Calculated properties

[MS-PBEl] monoclinic In₃AlGa₂P₅Bi [Cm, No. 8] (remark: doubtful: it includes the strain energy of another functional's geometry): energy of mixing ΔE_mix (reference states: In₃Al₃P₅Bi and In₃Ga₃P₅Bi, both in space group Cm) = -14.33 meV per atom